Simulation summary

At the r2SCAN level, the (11-20) surface of AlB2-type HfB2 [P6/mmm] (6.3 Å film) shows a work function Φ of 4.28 eV. Experimentally, HfB2 (P6/mmm) has a work function of 3.85 eV. At the PBEsol level, a (101)-cut slab of BaCo2N2 (slab thickness of about 8 Å, surface indexed in the ordered cell) shows a work function Φ of 3.49 eV. According to optB88-vdW, a (10-10) film of Ca2RhZn3 (about 9 Å thick (on the ordered crystal's own axes)) has a work function Φ of 2.80 eV. According to LDA, the (10-11) surface of AlB2 [P6/mmm] (slab thickness = 6.1 Å) has a work function Φ of 4.72 eV.